Calculated properties

Crystal & Symmetry & Functional & Remark & Result & lab value \\
\hline
Y$_3$Np$_2$O$_{10}$ & C2/m & r²SCAN & - & computed band gap 0.00 eV & - \\
Co2O3 & Pbca & HSE & - & computed band gap 3.56 eV & Co2O3 (phase not stated): band gap 1.8 eV (approximate value) \\
GdFe$_2$Ge$_2$ & I4/mmm & r²SCAN & - & absorption cross section per particle volume (C$_{abs}$/V) for a small sphere immersed in water, 400 to 700 nm 18 μm²/μm³; absorption cross section per particle volume (C$_{abs}$/V) for a small sphere immersed in water, 700 to 1350 nm 5.6 μm²/μm³ & - \\
La5SnTe4 & I4/m & r2SCAN+rVV10 & - & bulk modulus K 58 GPa & - \\
Li$_2$In & Cmcm & r²SCAN & metallic, and in good metals electrons carry most of the heat & electronic heat conductivity λ$_e$ at room temperature by the Wiedemann–Franz–Lorenz law 48 W/(m K); B/G 1.33; longitudinal sound velocity 4.00 km/s; shear sound velocity 2.45 km/s; average sound velocity 2.70 km/s; θ$_D$ 304 K; lower limit of lattice thermal conductivity 0.71 W/(m K) & - \\
TaNbAu2 & Pmma & r²SCAN & - & volume per atom 17.6 Å³/atom & - \\
TlMoBr$_5$ & P-1 & r2SCAN+U+rVV10 & - & electron DOS effective mass 0.90 m₀; N$_C$ (300 K) 2.2e+19 cm⁻³; energy separation to the next conduction band of the same spin 0.08 eV; ΔE from CBM to opposite-spin CBM 1.72 eV; m$_h$* 2.6 m₀; density-of-states mass m$_d$* for holes 2.6 m₀ & - \\
Pb₂UF₈ & I4/mmm, tetragonal & r2SCAN+U & - & hole effective mass in the ab plane 6.7 m₀; hole mass parallel to the c-axis 3.2 m₀ & - \\
EuBi2 & Cmcm & r2SCAN+rVV10 & - & mean atoms-in-molecules (AIM) basin volume for Eu 21.7 Å3; mean atoms-in-molecules (AIM) basin volume for Bi 35.9 Å3 & - \\
Cs$_3$Ta(O$_2$)$_4$ (cesium tetraperoxotantalate) & I-42m & r²SCAN & - & average partial charge on cesium by Bader partitioning 0.90 e; average partial charge on tantalum by Bader partitioning 2.92 e; average partial charge on oxygen by Bader partitioning -0.70 e & - \\
Ba$_4$Nb$_3$O$_{12}$ & P6$_3$mc & HSE & - & computed band gap 0.00 eV & - \\
Fe$_3$Rh$_{12}$Ga & P4/mmm & r²SCAN & - & average partial charge on iron by Bader partitioning 0.79 e; average partial charge on rhodium by Bader partitioning -0.25 e; average partial charge on gallium by Bader partitioning 0.68 e & - \\
MnRhZn4 & Immm & r²SCAN & - & ρλ along the worst axis 37.3 ×10⁻¹⁶ Ω m² & - \\
Co$_3$SnO$_8$ & P6$_3$mc & r2SCAN+U & - & energy above the convex hull 187 meV/atom; D$_{calc}$ 5.59 g/cc; formation energy per atom including spin-orbit coupling -1.067 eV atom⁻¹ & - \\
Sn$_2$SiF$_8$ & C2/m & r2SCAN with spin–orbit coupling & - & spin-splitting energy ΔE (VB) 0.00 meV; valence-band spin-splitting coefficient α 0.00 eV Å; conduction band spin-splitting energy 0.00 meV; conduction-band spin-splitting coefficient α 0.00 eV Å & - \\
Sc$_2$SnSe$_4$ & C2/m & r²SCAN & - & band gap E$_g$ neglecting spin-orbit coupling (r2SCAN) 0.31 eV & - \\
MgNiIrAl & F-43m & r²SCAN & metallic, and in good metals electrons carry most of the heat & B/G 2.16; longitudinal sound velocity 5.18 km/s; shear sound velocity 2.77 km/s; average sound velocity 3.10 km/s; θ$_D$ 389 K; lower limit of lattice thermal conductivity 1.1 W/(m K) & - \\
Ca$_2$Pt$_2$Si & C2/c & HSE & - & computed band gap 0.00 eV & - \\
BaUS$_3$ & Imma & r2SCAN+rVV10 & - & VB effective density of states at room temperature 1.9e+20 cm⁻³; energy separation to the next valence band of the same spin 0.00 eV; energy distance to the opposite-spin VBM 1.47 eV & - \\
CuGa2Cl8 & P21/c & r2SCAN+U+rVV10 & - & closest Ga–Cl contact distance 2.12 Å; closest Cu–Cl contact distance 2.31 Å & - \\
Ca$_3$Ce$_2$UN$_6$ & C2/m & r²SCAN & - & spin polarization ratio at the Fermi level 100 % & - \\
ZnMnIn$_4$S$_8$ & Cm & r2SCAN+rVV10 & - & volume per atom 23.1 Å³/atom & - \\
orthorhombic Naples yellow & Ima2 & GW (G0W0@r2SCAN) & - & computed direct band gap 3.78 eV; Z(VBM) 0.77; spectral weight of the quasiparticle peak at the CBM 0.81; bandgap calculated with spin–orbit coupling (SOC) 3.62 eV; computed lowest direct energy gap with spin–orbit effects 3.78 eV & - \\
C$_4$H$_7$O$_2$N & P2$_1$ & r²SCAN & - & band gap E$_g$ neglecting spin-orbit coupling (r2SCAN) 5.26 eV & - \\